reaction Si3H8* → SiH3SiH2* + SiH3* on Si-terminated IrSi(011) (axes b < a < c) precovered with 8.9 Cl per nm², in-plane cell area 1.57 nm²
functional: harmonic transition-state theory on RPBE//rev-vdW-DF2
remark: only an estimate, as no saddle converged
log10 of the reverse rate constant in s⁻¹ at 300 °C, per site at unit coverages: -11.2
log10 of the reactive sticking coefficient at 300 °C, neglecting site blocking by the layer: -29.5

a-In–Ga–Zn–O with cation ratio In:Ga:Zn = 4:1:1, O atom (of a hydroxyl; neighbours Ga at 2.21 Å (which has 5 O), In at 2.22 Å (5 O), In at 2.32 Å (5 O); H at 0.979 Å; 0.98 Å from the defect) at an O vacancy holding two H (charge +2; as one H on metal and a hydroxyl; the missing O was bonded to 3 In; nearest metals In at 2.1 Å, In at 2.1 Å, In at 2.2 Å, In at 3.0 Å and In at 3.5 Å)
functional: LAK on r2SCAN geometries
remark: such values missed their lab check; a learned potential made the glass; the structure isn't a minimum in HSE06
¹⁷O QCC (C_Q): -5.68 MHz
η (EFG): 0.53

lone Y adatom on the bare (001) facet of tetragonal W₂N (isotypic with β-Mo₂N)
functional: rev-vdW-DF2
remark: the same calculation in r2SCAN+rVV10 missed its lab check on barriers; the surface is metastable, as it has a lower form
lowest hopping diffusion barrier: 0.723 eV

an O vacancy with added 2 H near the interface of orthorhombic Hf0.5Zr0.5O2(100) on amorphous SiO2, 0.3 Å into the orthorhombic Hf0.5Zr0.5O2 from interface 1
functional: DFT (r2SCAN)
remark: one site in one model; a metastable level in HSE06; the passivant doesn't stay bonded at the defect; its depth differs with its charge; the same calculation in HSE06 missed its lab check
defect charge transition energy (+3/+2) above the valence band edge of orthorhombic Hf₀.₅Zr₀.₅O₂: 0.05 eV